Simulation summary

We ran r2SCAN+rVV10 on the reaction MoF6 → MoF5* + F* (opening one of the surface's Si-O bonds) on methylated a-SiO2 (SiOCH model) with 2.8 Si-CH3 and 1.4 OH per nm² (surface cell area 1.45 nm²) (remark: one patch of a glass that a learned potential made; the slab may have a lower form) and found that its d_TS(Mo–O) of the bond formed in the reaction is 2.25 Å, its d_TS(F–Si) of the bond formed in the reaction is 2.00 Å, its Mo–F separation at the saddle point for the bond that breaks is 2.00 Å, its O–Si separation at the saddle point for the bond that breaks is 1.78 Å and its lower bound on the saddle-point imaginary frequency is 92 cm⁻¹. When the reaction MoO2Br2 → MoO2Br* + Br* on amorphous TiO2 with 4.1×10¹⁴ OH/cm² (surface cell area 1.46 nm²) is calculated with r2SCAN+rVV10 (remark: one patch of a glass that a learned potential made; the saddle may be that of another motion), the d_TS(Mo–O) of the bond formed in the reaction is 2.05 Å, the d_TS(Br–Ti) of the bond formed in the reaction is 2.57 Å, the Mo–Br separation at the saddle point for the bond that breaks is 3.58 Å and the lower bound on the saddle-point imaginary frequency is 34 cm⁻¹. When the reaction Mo(cht)(CO)3 → Mo(cht)(CO)2* + CO (Mo(cht)(CO)3 = tricarbonyl(cycloheptatriene)molybdenum) on TiN(111), with a full layer of O in the places of the next N, and H on one O in three (0.93 nm² cell) is calculated with r2SCAN+rVV10, the d_TS(Mo–O) of the bond formed in the reaction is 2.31 Å, the Mo–C separation at the saddle point for the bond that breaks is 2.74 Å and the lower bound on the saddle-point imaginary frequency is 131 cm⁻¹. We ran r2SCAN+rVV10 on the reaction Mo(CO)6 → Mo(CO)5* + CO on model native oxide of Cu: Cu2O(100), bridging OH coverage 5.6 per nm² (surface cell area 1.43 nm²) and found that its d_TS(Mo–O) of the bond formed in the reaction is 2.61 Å, its Mo–C separation at the saddle point for the bond that breaks is 2.62 Å, its lower bound on the saddle-point imaginary frequency is 71 cm⁻¹ and its zero-point correction to the activation energy measured from the separated reactants is -0.02 eV. We ran r2SCAN+rVV10 on the reaction Mo(CO)6 → Mo(CO)5* + CO (neutral ligand's displacement) on hydroxylated (-111) surface of monoclinic HfO2, bearing 2.3 terminal and 2.3 bridging OH groups per square nanometre (1.31 nm² supercell) and found that its transition-state interatomic distance of the Mo–O bond made in the reaction is 2.85 Å, its R(Mo-C) in the transition-state geometry, bond broken is 2.57 Å and its lower bound on the imaginary mode frequency at the first-order saddle point is 147 cm⁻¹. We ran r2SCAN+rVV10 on the reaction MoO2Cl2 → MoOCl2* + O* (dissociative adsorption) on clean W(110) (1.13 nm² supercell) (remark: a structure isn't fully relaxed; the saddle covers only a later part of the step) and found that its R(Mo-O) in the transition-state geometry, bond broken is 2.93 Å and its lower bound on the imaginary mode frequency at the first-order saddle point is 38 cm⁻¹. When the reaction MoOCl4 → MoOCl3* + Cl* on amorphous WO3 with 4.1 OH/nm² (model of the native oxide on W) (surface cell area 1.46 nm²) is calculated with r2SCAN+rVV10 (remark: one patch of a glass that a learned potential made), the d_TS(Mo–O) of the bond formed in the reaction is 1.92 Å, the d_TS(Cl–W) of the bond formed in the reaction is 3.58 Å, the Mo–Cl separation at the saddle point for the bond that breaks is 2.43 Å and the lower bound on the saddle-point imaginary frequency is 37 cm⁻¹. When the reaction MoCp2H2 → MoH(C5H5)2* + H* (MoCp2H2 = bis(cyclopentadienyl)dihydridomolybdenum) on hydroxylated monoclinic ZrO2 (-111) surface with a bridging OH density of 4.5 nm⁻² (surface cell area 1.33 nm²) is calculated with r2SCAN+rVV10, the d_TS(Mo–O) of the bond formed in the reaction is 2.67 Å, the d_TS(H–Zr) of the bond formed in the reaction is 2.11 Å, the Mo–H separation at the saddle point for the bond that breaks is 2.61 Å and the lower bound on the saddle-point imaginary frequency is 293 cm⁻¹.